Simulation summary

CH3CHCH2 on the Si-terminated C49-TiSi2(021) surface (a < c < b) was studied in RPBE//rev-vdW-DF2 (remark: the same calculation in rev-vdW-DF2 missed its lab check), where its chemisorption or physisorption energy (negative if bound) equals -0.30 eV and its formation energy relative to CH4(g) and H2(g) equals 2.74 eV.
Within r2SCAN, a Ga atom (neighbours O at 1.84, 1.85, 1.86 and 1.95 Å; nearest metal Ga at 3.20 Å; 1.86 Å from the defect) at an O vacancy (charge +2; the missing O was bonded to 1 In and 2 Ga; nearest metals Ga at 1.9 Å, Ga at 2.0 Å, In at 2.4 Å, Ga at 3.3 Å and Ga at 3.5 Å) in a-InGaZnO4 at a low density of 4.75 g/cm³ (remark: not checked against measurements; a learned potential made the glass; without the cell's charged background, about 0.2 eV higher per unit of positive charge; with the core hole its sign may differ) is found to have a Ga 1s XPS binding energy shift (initial-state approximation) referenced to the mean of all Ga sites in the defect-free film of 0.53 eV and an initial-state Ga 1s core-level binding energy shift relative to the same atom in the defect-free structure of 0.89 eV.
the formation of SiH2* and hfac* from SiH2OC(CF3)(CHC(CF3)(O))* on the (0001) facet of Ru (hfac: hexafluoroacetylacetonate) was studied in rev-vdW-DF2, where its TS O···Si distance (bond cleavage) equals 2.64 Å, its magnitude of the imaginary frequency at the transition state in the rigid-slab approximation equals 93 cm⁻¹, its net atomic Bader charges summed over the adsorbate in the transition state equals -0.92 e and its ZPE(TS) − ZPE(reactant state) equals -0.03 eV.
Within ωB97M-V//r²SCAN+rVV10, the reaction O-[C3H9Si]* + Ru(dmpd)2 → O-Ru(dmpd)* + [C3H9Si]dmpd (Ru(dmpd)2 = bis(2,4-dimethylpentadienyl)ruthenium) at a full inhibitor layer of (dimethylamino)trimethylsilane (bound by SiMe3(NMe2) + H* → SiC3H9* + C2H7N; 0.7 per nm²) on methylated amorphous SiO2 (a model of SiOCH), with 2.8 Si-CH3 and 1.4 OH per nm² (1.45 nm² cell) (remark: not checked against measurements; from a constrained structure, not a true saddle; one patch of a glass that a learned potential made; the slab may have a lower form) is found to have a ΔE_TS (vs. separated reactants) of 2.22 eV and an energy barrier with respect to the adsorbed state of 2.96 eV.
Within r2SCAN, gallium impurity on a silicon site at a pure-edge Lomer dislocation in Si (Fd-3m) (Burgers vector 1/2⟨110⟩, line along ⟨110⟩, glide plane (001), core structure: 5/7 ring, one defect per 15.4 Å of line) (remark: the crystal between the cell's cores is strongly sheared) is found to have a d_NN(Ga) at the dislocation core, q = -1 of 2.45 Å, a net atomic charge of Ga at the dislocation core from Löwdin population analysis, charge state -1 of -0.20 e, a separation between the most favourable binding site and the centre of the dislocation core in charge state -1 of 3.1 Å and a ΔV/V (Voronoi) of its most favorable site in the clean core (q = -1) of 20.7 %.
EtI adsorbed on amorphous Si3N4 with 4.3 NH2 and 4.3 NH per nm² (0.86 intact molecules per nm²) was studied in r²SCAN+rVV10 (remark: one small patch, and a learned potential made the glass; the surface is metastable, as it has a lower form), where its minimum H-bond length, surface N-H···I (H···acceptor distance) equals 2.88 Å, its maximum change in I–C bond length upon adsorption equals 0.011 Å, its maximum change in C–H bond length upon adsorption equals 0.007 Å and its maximum adsorption-induced C–C bond length change equals -0.002 Å.